Computed values

r2SCAN run on Ru substituting for Co at the Σ5 (310)[001] symmetric tilt grain boundary in fluorite CoSi2, solute at its minimum-energy site, area per solute 0.89 nm² finished: shortest Ru–Si interatomic distance involving the solute = 2.39 Å, net Bader charge of the Ru solute = -0.94 e, atomic volume of the Ru solute (Voronoi) = 13.7 Å^3